Calculated properties

amorphous InGaZnO4 cooled from the melt at 270 K/ps, O atom (bonded to 1 In, 1 Ga and 2 Zn; 3.45 Å from the defect) at an O vacancy holding one H (charge -1; as H on metal; the missing O was bonded to 1 In, 1 Ga and 2 Zn; nearest metals Zn at 1.7 Å, Zn at 1.8 Å, Ga at 1.8 Å, In at 2.6 Å and Zn at 3.3 Å)
functional: r2SCAN
remark: such values missed their lab check; a learned potential made the glass; it may ionize in a larger cell; metals trap two of the electrons, and in HSE06 such forms are almost never as stable as charge +1; the sign means little, as η is near 1
quadrupole coupling C_Q of ¹⁷O: -2.97 MHz
field-gradient asymmetry η: 0.94

amorphous In-Ga-Zn oxide (In:Ga:Zn = 5:1:6), O atom (bonded to 3 In and 1 Ga; 2.09 Å from the defect) at interstitial H (charge -1; as a hydroxyl; nearest metals Zn at 2.5 Å, In at 2.6 Å, In at 2.6 Å, Ga at 2.7 Å and Zn at 2.9 Å)
functional: LAK on r2SCAN geometries
remark: such values missed their lab check; a learned potential made the glass; it may ionize in a larger cell; metals trap two of the electrons, and in HSE06 such forms are almost never as stable as charge +1; the sign means little, as η is near 1
quadrupole coupling C_Q of ¹⁷O: 1.70 MHz

amorphous Ga-Zn oxide (Ga:Zn = 1:1), O atom (bonded to 2 Ga and 1 Zn; 2.71 Å from the defect) at interstitial H (charge +1; as a hydroxyl; nearest metals Zn at 2.3 Å, Zn at 2.4 Å, Zn at 2.5 Å, Zn at 2.8 Å and Zn at 3.2 Å)
functional: r2SCAN
remark: such values missed their lab check; a learned potential made the glass
quadrupole coupling C_Q of ¹⁷O: 5.35 MHz
field-gradient asymmetry η: 0.38

In2O3 (amorphous), O atom (neighbours In at 2.09 Å (which has 6 O), In at 2.14 Å (5 O), In at 2.17 Å (6 O), In at 2.20 Å (5 O); 3.01 Å from the defect) at an O vacancy (charge 0; the missing O was bonded to 4 In; nearest metals In at 1.6 Å, In at 1.8 Å, In at 2.2 Å, In at 2.5 Å and In at 3.6 Å)
functional: LAK on r2SCAN geometries
remark: such values missed their lab check; a learned potential made the glass
quadrupole coupling C_Q of ¹⁷O: -1.63 MHz
field-gradient asymmetry η: 0.24

a-In-Zn-O (cation ratio In:Zn = 5:1), O atom (bonded to 4 In; to 3 In without the defect; 2.53 Å from the defect) at an O vacancy holding one H (charge +1; as H on metal; the missing O was bonded to 4 In; nearest metals In at 2.2 Å, In at 2.3 Å, In at 2.5 Å, In at 2.7 Å and Zn at 2.9 Å)
functional: r2SCAN
remark: such values missed their lab check; a learned potential made the glass
quadrupole coupling C_Q of ¹⁷O: 3.07 MHz
field-gradient asymmetry η: 0.46

In-Ga-Zn oxide (amorphous, 4:2:3 metal atomic ratio), O atom (bonded to 3 In and 1 Ga; to 3 In without the defect; 2.74 Å from the defect) at an O vacancy holding one H (charge -1; as H on metal; the missing O was bonded to 2 In and 1 Ga; nearest metals In at 1.9 Å, In at 2.1 Å, Ga at 2.9 Å, In at 3.1 Å and Ga at 3.2 Å)
functional: HSE06 on r2SCAN geometries
remark: such values missed their lab check; a learned potential made the glass; it may ionize in a larger cell; metals trap two of the electrons, and in HSE06 such forms are almost never as stable as charge +1; includes a lasting rearrangement of the glass; the sign means little, as η is near 1
quadrupole coupling C_Q of ¹⁷O: -1.60 MHz

amorphous In-Ga-Zn oxide (In:Ga:Zn = 3:1:2), O atom (bonded to 2 Ga and 2 Zn; 3.05 Å from the defect) at an O vacancy holding one H (charge -1; as H on metal; the missing O was bonded to 2 In and 1 Ga; nearest metals In at 2.0 Å, In at 2.3 Å, Ga at 2.4 Å, Ga at 3.0 Å and Zn at 3.5 Å)
functional: HSE06 on r2SCAN geometries
remark: such values missed their lab check; a learned potential made the glass; metals trap two of the electrons, and in HSE06 such forms are almost never as stable as charge +1
quadrupole coupling C_Q of ¹⁷O: -2.53 MHz

a-In-Zn-O (cation ratio In:Zn = 1:2), O atom (bonded to 2 In and 2 Zn; 2.69 Å from the defect) at an O vacancy holding two H (charge 0; as two H on metals; the missing O was bonded to 4 In; nearest metals In at 2.3 Å, In at 2.6 Å, In at 2.6 Å, In at 2.8 Å and Zn at 3.0 Å)
functional: r2SCAN
remark: such values missed their lab check; a learned potential made the glass
quadrupole coupling C_Q of ¹⁷O: 3.55 MHz
field-gradient asymmetry η: 0.64